DFT results

With r2SCAN+rVV10, we obtain for the reaction Si-O + HBr → Si-Br + H-O of one molecule with one Si-O bond in a-Si4O5N2 (reactant complex, for one Si–O bond (1.62 Å, Si–O–Si angle 132°) chosen for a low-lying TS, with 2 O and 2 N around the attacked Si and 2 Si around the leaving O) (remark: a learned potential made the glass) a Si···O separation of the attacked centre and the leaving atom of 1.63 Å, a r(Si_attacked–Br_molecule) of 3.54 Å, a separation of the migrating hydrogen from the molecule-derived bromine of 1.44 Å and a d(O_leaving–H_transferred) of 3.05 Å.
Calculations on the reaction Si-O + HBr → Si-Br + H-O of one molecule with one Si-O bond in BPSG oxide with atomic ratios B/Si = 3/14 and P/Si = 2/14 (simulation cell Si28B6P4O75) (product structure from scission of a representative 1.61 Å bond in a 150° Si–O–Si bridge, target Si originally bound to 4 O, departing O to 2 Si) with r2SCAN+rVV10 (remark: the glass is a bond-switching model) yield a Si···O separation of the attacked centre and the leaving atom of 3.39 Å, a r(Si_attacked–Br_molecule) of 2.19 Å, a separation of the migrating hydrogen from the molecule-derived bromine of 2.70 Å and a d(O_leaving–H_transferred) of 0.96 Å.
With r2SCAN+rVV10, we obtain for the reaction Si-O + H2 → Si-H + H-O of one molecule with one Si-O bond in a-Zn2SiO4 (reacted structure, one 1.6 Å bond chosen as representative, attacked Si (4 O), leaving O (1 Si, 2 Zn, at 96° and 149° to the bond)) (remark: a learned potential made the glass; other bonds change too; reducing the cations instead may be far more favourable; the attacked bond doesn't fully break) a Si···O separation of the attacked centre and the leaving atom of 1.73 Å, a d(Si–H) between the attacked atom and the attacking atom from the molecule of 1.52 Å, an attacking hydrogen–transferred hydrogen separation of 2.81 Å and a d(O_leaving–H_transferred) of 0.99 Å.